Simulation summary

DFT (PBEsol) run on In1 Sb1 Te3 [P2_1/m] finished: min. optical phonon freq. at Γ (imag. as negative) = 21.82 1/cm